Simulation summary

compound  space group  functional  ⟨d<sub>NN</sub>⟩ (Zn site, 5-fold coordination) [Å]
Zn2LuSbO6  C2/m  r2SCAN meta-GGA  2.135